First-principles data

At the RPBE level, the (001) surface of NiIn3 in P4/nmm (no spin) shows a surface energy per unit area of 0.3 J m-2.

At the DFT (r2SCAN) level, the Hf2V3Si(11-22) surface in P63/mmc shows a surface energy per unit area of 2.1 J m-2.